At the r2SCAN level, Ho3Cd8 in R-3m shows a density ρ of 9.06 g/cm3, a decomposition energy ΔE_d (compound minus competing phases) of 18 meV/atom and an electronic density of states at the Fermi level N(E_F) of 0.26 per eV per atom.
Experiment gives FeO(OH) (goethite, Pnma) a density of 4.28 g/cm³ (natural mineral, given as specific gravity). At the r2SCAN+U level, epsilon-iron(III) oxide-hydroxide in Pmn21 shows a density ρ of 4.43 g/cm3 and a decomposition energy ΔE_d (compound minus competing phases) of 6 meV/atom.
At the r2SCAN+rVV10 level, monoclinic In2ZnSeS3 in P2/m shows a density ρ of 4.70 g/cm3, a decomposition energy ΔE_d (compound minus competing phases) of 15 meV/atom and a cohesion energy of 3.50 eV/atom.
In the lab, ScPO4 (I41/amd) shows a density of 3.7 g/cm³ (tetragonal). According to r2SCAN+D4, zircon-type ScPO4 in I41/amd has a density ρ of 3.73 g/cm3 and a decomposition energy ΔE_d (compound minus competing phases) of -169 meV/atom.
According to r2SCAN+rVV10, In8BiAs7 in F-43m has a density ρ of 5.86 g/cm3, a decomposition energy ΔE_d (compound minus competing phases) of 24 meV/atom, a cohesion energy of 3.12 eV/atom and an electronic density of states at the Fermi level N(E_F) of 0.00 per eV per atom.
According to r2SCAN, orthorhombic Cu2BaGe in Pmmn has a density ρ of 6.44 g/cm3, a decomposition energy ΔE_d (compound minus competing phases) of 56 meV/atom, a cohesion energy of 3.73 eV/atom and an electronic density of states at the Fermi level N(E_F) of 0.25 per eV per atom.
At the r2SCAN+rVV10 level, 1T-germanium ditelluride shows a density ρ of 6.40 g/cm3, a decomposition energy ΔE_d (compound minus competing phases) of 128 meV/atom, a cohesion energy of 2.94 eV/atom and an electronic density of states at the Fermi level N(E_F) of 0.61 per eV per atom.
According to r2SCAN, rhombohedral ZnCd4S5 in R3m has a density ρ of 4.64 g/cm3, a decomposition energy ΔE_d (compound minus competing phases) of 24 meV/atom and a cohesion energy of 2.87 eV/atom.